Calculations on an In atom (bonded to 5 O and 1 H; to 5 O without the defect; 1.85 Å from the defect) at interstitial H (charge -1; as H on metal; nearest metals Zn at 1.6 Å, In at 1.9 Å, In at 3.1 Å, In at 3.3 Å and Zn at 3.5 Å) in amorphous mixed oxide of indium, gallium and zinc in the atomic proportions 2:1:3 with r2SCAN (remark: not checked against measurements; a learned potential made the glass; usually not the lowest form at this charge; without the cell's charged background, about 0.2 eV higher per unit of positive charge; with the core hole its sign may differ) yield an initial-state In 1s binding-energy shift (relative to its element's mean in the defect-free film) of -0.16 eV and an initial-state In 1s binding-energy shift (relative to the same atom without the defect) of 0.02 eV.
With rev-vdW-DF2//r2SCAN+rVV10, we obtain for the reaction O-WCl4* + NH3 → O-WCl3(NH2)* + HCl (co-reactant's ligand exchange; following O-H* + WCl5 → O-WCl4* + HCl; the grafted W is bonded to one O and one OH of the surface) on hydroxylated (101) surface of α-cristobalite SiO2, 4.9 OH nm⁻², all single silanols (lateral cell area of 1.63 nm²) (remark: r2SCAN+rVV10 missed its lab check on barriers; a lower path may exist; the saddle may be that of another motion) an activation barrier (from the adsorbed state) of 1.53 eV, a transition-state energy (relative to the separated reactants) of -0.05 eV, a reverse barrier (from the adsorbed products) of 0.30 eV and an overall barrier (largest rise from any state to a later one, desorption included) of 1.71 eV.
Calculations on the reaction Ti(C6H6)2(g) + 2 SiCl4(g) + 7 H2(g) → TiSi2(s) + C6H6(g) + 3 C2H4(g) + 8 HCl(g) with ωB97M(2) with measured sublimation enthalpies and rev-vdW-DF2's formation energy of the solid (remark: the same calculation in ωB97M-V missed its lab check) yield a reaction enthalpy at 298 K of 4.97 eV.
With HISS + one-dimensional multiphonon theory with HSE06 coupling, we obtain for an Ir-on-Ga substitution in β-Ga2O3 (C2/m) (6-fold O-coordinated Ga site, mean distance 2.00 Å, total magnetic moment 1 μB for q = +1 and 0 μB for q = 0) (remark: the host also self-traps holes; from an extrapolated curve; such values missed their lab check badly, and real capture can be far faster) a direct multiphonon capture cross-section at 300 K (hole capture at charge 0) of 1.4e-24 cm².
With r2SCAN, we obtain for O on a lattice site complexed with Mg on a lattice site in diamond (C) (ground-state configuration in each charge state) a lowest principal value of the elastic dipole (positive if it expands the crystal) (charge -1, Fermi level at the valence band top) of 23.1 eV, a middle principal value of the elastic dipole (positive if it expands the crystal) (charge -1, Fermi level at the valence band top) of 30.3 eV and a highest principal value of the elastic dipole (positive if it expands the crystal) (charge -1, Fermi level at the valence band top) of 52.3 eV.
With r2SCAN with HSE06 band edges + a polaron self-interaction correction, we obtain for a Be-on-Sc substitution in bixbyite Sc2O3 (substitutional on Wyckoff letter d (multiplicity 24), surrounded by 6 oxygen atoms averaging 2.12 Å away) (remark: a charge may not be stable; this method missed its lab check on levels) a zero phonon line (electron capture at charge 0) of 4.24 eV, a relaxation energy (electron capture at charge 0) of 1.07 eV, a mean phonon energy (electron capture at charge 0) of 62 meV, a lower bound on the Huang Rhys factor (electron capture at charge 0) of 17.4, a classical barrier to nonradiative capture (electron capture at charge 0) of 2.33 eV and an emission width at 300 K (electron capture at charge 0) of 0.66 eV.
Calculations on an O atom (bonded to 1 Ga and 3 Zn; 2.86 Å from the defect) at an O vacancy holding one H (charge +1; as H on metal; the missing O was bonded to 4 Zn; nearest metals Zn at 1.8 Å, Zn at 1.9 Å, Zn at 2.6 Å, Zn at 2.7 Å and Zn at 3.1 Å) in amorphous GaZnO_x (Ga/Zn = 1/5) with LAK on r2SCAN geometries (remark: such values missed their lab check; a learned potential made the glass) yield a quadrupole coupling C_Q of ¹⁷O of 3.60 MHz.
With optB88-vdW//rev-vdW-DF2, we obtain for IrF6 on Ir(100) (remark: the same calculation in rev-vdW-DF2 missed its lab check on binding energies) a harmonic free energy of adsorption at 10 Pa (200 °C) of -1.35 eV, a harmonic free energy of adsorption at 10 Pa (300 °C) of -1.10 eV and a harmonic free energy of adsorption at 10 Pa (400 °C) of -0.86 eV.